Simulation summary

[HSE06] GaIn₃Sc₂N₆ (space group C2/m, monoclinic), V_In[0] (site 2 of 2), 36-atom cell (remark: doubtful: the cells may differ in a second way, such as a distortion that only some of them made, so their differences needn't come from the stated change): calculated maximum bandgap in the neighbourhood of the Fermi energy = 1.252 eV, calculated E_LUMO − E_HOMO = 0.000 eV
[PBEsol] AcLaS4, (010) film, about 8 Å thick (on the ordered crystal's own axes), with Y for the outermost Ac: calculated E_gap = 1.17 eV
[PBEsol] InAuAs2 (space group C2/m), neutral As vacancy, 36-atom cell, from the pure elements: E_form = 1.92 eV
[HSE06] CoCrMn₇ (space group Fmm2, orthorhombic): density of states within about 0.4 eV of the Fermi energy = 0.802 states/eV per atom
[r2SCAN+D3(BJ)] Cu₂PS₄ (space group I4̄2m, tetragonal), (100) surface plane, 13.3 Å film: surface energy = 0.53 J/m²
[vdW-DF3-opt1] zircon-type VScO₄ (space group I4₁/amd, tetragonal), Nb_Sc, 1 in 6: substitution energy E_sub = 3.74 eV
[PBEsol] Zn₃Fe₄ (space group I4/mmm, tetragonal), (101) surface plane, 8.6 Å film: average nearest-neighbor distance ⟨d_NN⟩ = 2.394 Å, separation of the film's two opposite outermost atomic planes = 7.979 Å, minimum distance between any two atoms = 2.257 Å
[PBEsol] VNbCdO₆ (space group Amm2, orthorhombic) (remark: doubtful: the cell and its end members may not have kept one structure): alloy formation enthalpy from the Amm2 parent compounds CdV₂O₆ and CdNb₂O₆ = -0.877 meV per atom